Hf(NMe2)4 adsorbed on hydroxylated monoclinic HfO2(001), with 7.6 bridging OH per nm², coverage 0.95 per nm², reacted: HfC8H25N4 (with H from the surface, on Hf and O) | HSE06-D3//r2SCAN+rVV10 (remark: not checked against measurements; other products may be lower) | energy of reactive adsorption from the gas phase, negative for exothermic adsorption -3.01 eV